1. the reaction Ru(acac)2(CO)* → Ru(acac)(CO)* + acac* on Al/Ru-terminated RuAl(110), acac: acetylacetonate: optB88-vdW//rev-vdW-DF2 (remark: this method puts whole depositions too far uphill) reaction energy (each species adsorbed separately) -0.45 eV
2. CH₃CH₂CH₃* → CH₃CH₂CH₂* + H* on Rh(100): RPBE//rev-vdW-DF2 (remark: not checked against measurements) reaction energy (each species adsorbed separately) 0.25 eV
3. the reaction COH* → CO* + H* on Ir(100): r2SCAN+rVV10//rev-vdW-DF2 (remark: not checked against measurements) reaction energy (each species adsorbed separately) -0.93 eV
4. the reaction cyclo[CCHCHCHCH]* → CHCHCHCCH* on Al-terminated NiAl(100): rev-vdW-DF2 (remark: not checked against measurements) reaction energy (each species adsorbed separately) -0.19 eV